DFT results

At the r²SCAN+rVV10 level, baddeleyite-type (P21/c) HfO₂ with Mg substituting 3.12% of the cations, dopant-compensating vacancies on 1.56% of the O sites and additional uncompensated vacancies on 1.56% of the O sites (zero stress, one Hf₃₁MgO₆₂ special quasirandom structure (SQS)) (remark: not checked against measurements) shows an isotropic aggregate bulk modulus, (K_V + K_R)/2 of 188 GPa and a shear modulus (Voigt–Reuss–Hill average) of 98 GPa.
According to DFT (PBEsol), polar o-Hf₀.₅Zr₀.₅O₂ co-doped on the cation sublattice with Ca (3.12%) and W (3.12%) (zero stress, one Hf₁₅Zr₁₅CaWO₆₄ special quasirandom structure (SQS)) (remark: not checked against measurements) has an isotropic aggregate bulk modulus, (K_V + K_R)/2 of 201 GPa and a shear modulus (Voigt–Reuss–Hill average) of 103 GPa.
At the r²SCAN+rVV10 level, polar o-HfO₂ co-doped on the cation sublattice with Sc (6.25%) and Mo (3.12%) (zero stress, one Hf₂₉Sc₂MoO₆₄ special quasirandom structure (SQS)) (remark: not checked against measurements) shows an isotropic aggregate bulk modulus, (K_V + K_R)/2 of 215 GPa and a shear modulus (Voigt–Reuss–Hill average) of 116 GPa.
According to r²SCAN+rVV10, yttrium and molybdenum co-doped HfO₂, monoclinic P21/c polymorph, 6.25% and 3.12% of cation sites respectively (zero stress, one Hf₂₉Y₂MoO₆₄ special quasirandom structure (SQS)) (remark: not checked against measurements) has an isotropic aggregate bulk modulus, (K_V + K_R)/2 of 177 GPa and a shear modulus (Voigt–Reuss–Hill average) of 98 GPa.
According to r²SCAN+rVV10, polar o-Hf₀.₅Zr₀.₅O₂ co-doped on the cation sublattice with Mg (3.12%) and Ta (6.25%) (zero stress, one Zr₁₅Hf₁₄Ta₂MgO₆₄ special quasirandom structure (SQS)) (remark: not checked against measurements) has an isotropic aggregate bulk modulus, (K_V + K_R)/2 of 214 GPa and a shear modulus (Voigt–Reuss–Hill average) of 112 GPa.
According to r²SCAN+rVV10, scandium and phosphorus co-doped Hf₀.₅Zr₀.₅O₂, monoclinic P21/c polymorph, 6.25% and 6.25% of cation sites respectively (zero stress, one Hf₁₄Zr₁₄Sc₂P₂O₆₄ special quasirandom structure (SQS)) (remark: not checked against measurements) has an isotropic aggregate bulk modulus, (K_V + K_R)/2 of 197 GPa and a shear modulus (Voigt–Reuss–Hill average) of 83 GPa.
According to hybrid DFT (HSE06), Mg-substituted polar orthorhombic ZrO₂ with Mg on 3.12% of cation sites, having compensating vacancies on 1.56% and uncompensated vacancies on 3.12% of its O sites (zero stress, one Zr₃₁MgO₆₁ special quasirandom structure (SQS)) (remark: not checked against measurements) has an isotropic aggregate bulk modulus, (K_V + K_R)/2 of 189 GPa and a shear modulus (Voigt–Reuss–Hill average) of 93 GPa.